formula & space group & functional & result \\
\hline
ScTiNi$_{2}$Sn$_{2}$ & R3m & DFT-r2SCAN & formation energy from the elements -0.61 eV per atom \\
Pd$_{6}$Ag$_{2}$P(111) slab & Fm$\bar{3}$m & DFT-r2SCAN & surface formation energy 1.35 J/m2 \\
Na$_{5}$SbO$_{5}$ & C2 & DFT-r2SCAN & net magnetic moment μ 0.00 μB/atom \\
Ca$_{2}$GeSiN$_{4}$ & Pc & DFT-r2SCAN & G 91 GPa; E 226 GPa \\